Relaxed structures from a DFT study of the reaction Rh(CH2CHCH2)(CO)2* → Rh(CO)2* + CH2CHCH2* on Rh(211) precovered with 7.5 O per nm²

They can include metastable forms and reference structures, such as a clean host or a free molecule. Learned potentials proposed many of the starting structures, and made any amorphous part.

A slab (O8Rh72), relaxed in rev-vdW-DF2 with the first 36 atoms held:
80
Lattice="10.4379 0 0 -2.0876 10.227 0 0 0 25" pbc="T T F"
Rh 9.394 0.852 6
Rh 7.307 2.557 6
Rh 5.219 4.261 6
Rh 3.131 5.966 6
Rh 1.044 7.67 6
Rh -1.044 9.375 6
Rh 3.479 0 6.778
Rh 1.392 1.704 6.778
Rh -0.696 3.409 6.778
Rh 7.654 5.114 6.778
Rh 5.567 6.818 6.778
Rh 3.479 8.523 6.778
Rh 5.915 0.852 7.556
Rh 3.827 2.557 7.556
Rh 1.74 4.261 7.556
Rh -0.348 5.966 7.556
Rh 8.002 7.67 7.556
Rh 5.915 9.375 7.556
Rh 0 0 8.334
Rh 8.35 1.704 8.334
Rh 6.263 3.409 8.334
Rh 4.175 5.114 8.334
Rh 2.088 6.818 8.334
Rh 0 8.523 8.334
Rh 2.436 0.852 9.112
Rh 0.348 2.557 9.112
Rh 8.698 4.261 9.112
Rh 6.611 5.966 9.112
Rh 4.523 7.67 9.112
Rh 2.436 9.375 9.112
Rh 6.959 0 9.89
Rh 4.871 1.704 9.89
Rh 2.783 3.409 9.89
Rh 0.696 5.114 9.89
Rh -1.392 6.818 9.89
Rh 6.959 8.523 9.89
Rh 7.303 2.545 10.624
Rh 5.218 4.267 10.613
Rh 9.374 0.85 10.69
Rh 3.112 5.96 10.652
Rh 1.036 7.649 10.669
Rh -1.05 9.381 10.662
Rh 1.384 1.695 11.444
Rh 9.724 3.393 11.419
Rh 7.66 5.101 11.403
Rh 5.55 6.81 11.4
Rh 3.465 8.496 11.422
Rh 1.388 10.224 11.392
Rh 5.894 0.842 12.186
Rh 3.831 2.546 12.182
Rh 1.75 4.238 12.187
Rh -0.361 5.988 12.181
Rh 8.009 7.686 12.189
Rh 5.927 9.351 12.171
Rh 6.247 3.465 12.909
Rh 8.26 1.737 13.04
Rh 4.196 5.108 12.975
Rh -0.017 8.5 13.038
Rh 2.134 6.82 13.058
Rh 8.296 10.202 13.072
Rh 6.585 5.904 13.661
Rh 4.553 7.617 13.743
Rh 2.46 9.389 13.726
Rh 0.309 2.594 13.833
Rh 8.674 4.327 13.766
Rh 2.465 0.852 14.04
Rh 2.887 3.503 14.469
Rh 9.003 6.814 14.519
Rh 5.146 1.839 14.625
Rh 0.653 5.097 14.587
Rh 6.927 8.425 14.633
Rh 4.89 10.121 14.597
O 0.572 0.839 14.707
O 0.78 9.231 14.697
O 7.136 1.8 14.806
O 1.898 6.419 14.935
O -0.592 3.731 15.254
O 3.43 1.951 15.484
O 5.102 8.415 15.48
O 8.262 7.843 15.86
